DFT results

Within DD-PBE0, F at an interstitial site in amorphous In-Zn oxide (In:Zn = 2:1 at. ratio) (remark: a learned potential made the glass; not checked against measurements; a lower hop is often missed; one hop doesn't show how mobile it is) is found to have a standard deviation over sites of the lowest single-hop barrier for F migration, charge -1 of 0.43 eV.